Simulation summary

ZnF$_{2}$(110), reaction Zn(CH3)* + F* + CH4(g) → Zn(CH3)2* + HF(g) at a top Zn atom (originally bonded to 5 F), 1.65 nm² surface cell | rev-vdW-DF2//r2SCAN+rVV10 (remark: not checked against measurements; a state may be metastable) | energy change on ligand uptake 2.66 eV
8-formula-unit BaTiO$_{3}$ perovskite supercell with 7 Sn substituted for Ti, one quasi-random cell, stress-free, space group Pm-3m, pseudocubic axes a ≤ b ≤ c | PBEsol on r2SCAN+rVV10 geometries (remark: not checked against measurements) | mean Born effective charge Z*$_{aa}$ of Ti 6.01 e | average Born dynamical charge of Ti along b 6.01 e | mean Born effective charge Z*$_{cc}$ of Ti 6.01 e | mean Born effective charge Z*$_{aa}$ of O -2.50 e | average Born dynamical charge of O along b -2.50 e | mean Born effective charge Z*$_{cc}$ of O -2.50 e
adsorbed CH$_{2}$CNHCH on Co(0001) | RPBE//rev-vdW-DF2 (remark: the same calculation in rev-vdW-DF2 missed its lab check) | formation energy (gas-phase references: CH$_{4}$, NH$_{3}$, H$_{2}$) 5.37 eV
clean Ru(0001) compared with amorphous SiO$_{2}$ with an OH density of 4.1 nm⁻², initial uptake of RuO4 after the inhibitor C6H6 (100 Pa; a layer with a one-molecule gap in each cell wherever it stays), at 10 Pa precursor | transition-state theory on optB88-vdW//r2SCAN+rVV10 (no better than guessing on published processes) (remark: r2SCAN+rVV10 missed its lab check on sticking probabilities; first steps on ideal surfaces, not a film's selectivity; one patch of a glass that a learned potential made; the limits are for a further step that takes 1 s or no time; the slab has a lower form; this approach missed its lab check on selectivity; uptake on Ru(0001) may be too high) | lower limit of log10 r$_{uptake}$(Ru(0001)) − log10 r$_{uptake}$(SiO$_{2}$) at 150 °C 10.1 | upper limit of log10 of the uptake rate on Ru(0001) over that on SiO$_{2}$ at 150 °C 22.2
amorphous In-Ga-Zn oxide (In:Ga:Zn = 2:1:1), O atom (bonded to 2 In and 1 Ga at 1.80 to 2.21 Å), defect-free, quenched sample 5 | LAK on r2SCAN geometries (remark: such values missed their lab check; a learned potential made the glass) | C_Q(¹⁷O) 4.63 MHz
polar orthorhombic (Pca21) Hf0.5Zr0.5O2 with In on 12.5% of the cation sites and Ta on 12.5% of the cation sites, stress-free, one quasi-random Hf12Zr12In4Ta4O64 cell, single domain, axis 1 the long one and 3 along the polarization as counted from fluorite | r2SCAN+rVV10 (remark: not checked against measurements) | e$_{33}$ -1.69 C m⁻² | e$_{31}$ -2.32 C m⁻² | e$_{32}$ -1.70 C m⁻² | e$_{15}$ -0.34 C m⁻² | e$_{24}$ 0.63 C m⁻²
β-Si$_{3}$N$_{4}$(0001) (F: 6.0 nm⁻², NH: 6.0 nm⁻²) plus 2.7 adsorbed HF per nm², 1.50 nm² surface cell | r2SCAN+rVV10 (remark: a rebuilt layer, which a real surface needn't reach) | pre-modification mean Bader charge of surface N that becomes bonded to 1 added H -2.42 e | mean atoms-in-molecules (AIM) Bader charge after the modification for surface N having 1 added H in its coordination shell -2.07 e | mean N–Si back-bond length before modification, for back bonds that stay intact, surface N bonded to 1 of the added H 1.728 Å | d$_{bb}$(N–Si), mean over intact back bonds, after modification, surface N bonded to 1 added H 1.689 Å
amorphous InGaZnO$_{4}$ with a low mass density of 5.53 g cm⁻³, In atom (bonded to 5 O; to 6 O without the defect; 2.52 Å from the defect) at interstitial H (charge -1; as a hydroxyl; nearest metals Zn at 2.4 Å, In at 2.5 Å, In at 2.5 Å, In at 2.6 Å and Ga at 2.9 Å) | HSE06 on r2SCAN geometries (remark: such values missed their lab check, which had only other elements; a learned potential made the glass; it may ionize in a larger cell; metals trap two of the electrons, and in HSE06 such forms are almost never as stable as charge +1) | nuclear quadrupole interaction constant C_Q(¹¹⁵In) 299 MHz
gaseous PbS2⁺, doublet, cation of: lead disulfide | ωB97X-D3(BJ) | Hirshfeld charge on Pb 0.84 e | minimum Hirshfeld charge on a single S atom -0.02 e | maximum S partial atomic charge (Hirshfeld) 0.18 e | Hirshfeld spin population on the Pb atom 0.00 | least positive Hirshfeld spin population of any sulfur atom 0.10 | max. Hirshfeld spin on any one S atom 0.90
gas-phase reaction Hf(CH3)2Cp2 + cyclo[OSiH2OSiH2OSiH2] → Hf(OSiH2OSiH2OSiH2CH3)(CH3)Cp2, second reactant: a molecular model of a siloxane ring of three Si; surface modeled: silica | PW6B95-D3(BJ)//ωB97X-D3(BJ) (remark: not checked against measurements) | ΔH$_{r}$(T = 298 K) -114.3 kJ/mol
HF on 4H-polytype SiC(0001) whose top Si atoms each carry one OH, not dissociated, surface concentration 1.02E14 cm-2 | r2SCAN+rVV10 (remark: an idealized termination) | shortest H···O hydrogen-bond distance (adsorbate F-H donor) 1.49 Å | maximum change in F–H bond length upon adsorption 0.051 Å
Ga/Lu co-substituted wurtzite AlN with cation-site fractions of 12.5% Ga and 12.5% Lu, fully relaxed, single Al$_{36}$Ga$_{6}$Lu$_{6}$N$_{48}$ SQS, single domain | DFT (PBEsol) (remark: not checked against measurements) | C11 321 GPa | C12 134 GPa | C13 117 GPa | C33 290 GPa | C44 93 GPa